| Compound | Symmetry | System | Functional | Remark | ΔE_f [eV] |
|---|---|---|---|---|---|
| W2SSe3 | P3m1 | neutral tungsten vacancy defect (site 1 of 4), 48-atom supercell, referenced to the pure elements | r2SCAN+rVV10 | - | 5.04 |
| Ba3InS4Cl | I4/mcm | neutral lithium in an interstitial position, 36-atom supercell, referenced to the pure elements | r2SCAN+D4 | doubtful: it includes the strain energy of another functional's geometry | 0.65 |